Computed values

DFT-r2SCAN run on inverse Heusler Fe₂CoGe, Cu at the Co position, dopant: Cu, 25% finished: density of states within about 0.4 eV of the Fermi level = 0.464 states/eV per atom, spin polarisation near the Fermi level = -17.49 %, net spin moment of the cell = 22.05 μB, largest spin moment on one atom = 2.802 μB
DFT-r2SCAN run on tetragonal BaMg₈Al₄ in I4/mmm, neutral Mg vacancy (10-fold site), 52 atoms/cell finished: density of states within about 0.4 eV of the Fermi level = 0.380 states/eV per atom
DFT-PBEsol run on hcp Cu in P6₃/mmc, with +1.5% equibiaxial strain applied parallel to (0001) finished: density of states within about 0.4 eV of the Fermi level = 0.325 states/eV per atom
rVV10 run on trigonal Ta₂MoSe₄Te₂ in P3m1, neutral antisite Ta on the Mo sublattice, 36 atoms/cell (remark: doubtful: the cells may differ in a second way, such as a distortion that only some of them made, so their differences needn't come from the stated change) finished: density of states within about 0.4 eV of the Fermi level = 0.623 states/eV per atom
MGGAC run on tetragonal TiPd₉Te₂ in P4/mmm, neutral Te vacancy, 24 atoms/cell finished: density of states within about 0.4 eV of the Fermi level = 0.772 states/eV per atom
DFT-PBEsol run on orthorhombic Ag₂SnGeTe₄ in Fmm2, neutral antisite Ag on the Ge sublattice, 32 atoms/cell finished: density of states within about 0.4 eV of the Fermi level = 0.373 states/eV per atom
DFT-r2SCAN run on rhombohedral MgPd₅ in R32, Ag at the Pd position (next to 2 Mg and 10 Pd), 1 of 20 replaced finished: density of states within about 0.4 eV of the Fermi level = 1.109 states/eV per atom
DFT-HSE06 run on E-phase TiNiSi, neutral antisite Si on the Ni sublattice, 24 atoms/cell finished: density of states within about 0.4 eV of the Fermi level = 0.367 states/eV per atom
vdW-DF3-opt2 run on tetragonal La₃Cu₄Al₄ in I-42m, Zn at the Cu position, 1 of 12 replaced finished: density of states within about 0.4 eV of the Fermi level = 0.554 states/eV per atom
MS-B86bl run on monoclinic ZrTiTe₄ in P2/m, Ca at the Ti position, 1 of 4 replaced finished: density of states within about 0.4 eV of the Fermi level = 0.303 states/eV per atom
v2-sregTM run on LiInMn4Rh6 in I4/mmm finished: density of states within about 0.4 eV of the Fermi level = 0.811 states/eV per atom, spin polarisation near the Fermi level = 59.10 %, largest spin moment on one atom = 3.420 μB
DFT-HSE06 run on orthorhombic ScCu₂Si in Cmcm, Sb at the Si position, 1 of 8 replaced finished: density of states within about 0.4 eV of the Fermi level = 0.298 states/eV per atom